First-principles data

Within PBEsol on r2SCAN+rVV10 geometries, a free-standing (001) film of 6 cation layers cut from polar orthorhombic (Pca21) HfO2 (polar axis c, 1×2 cell, with 2 × (OH⁻ added on the positive face and H⁺ added on the negative face), doped with 1 Mg for Hf and 1 O vacancy per 52 Å² cell, dopants in the outermost cation layer at the polarization's positive face) (remark: not checked against measurements) is found to have a solution energy (taking up rock-salt MgO and giving off monoclinic HfO2) of 0.298 eV per Mg.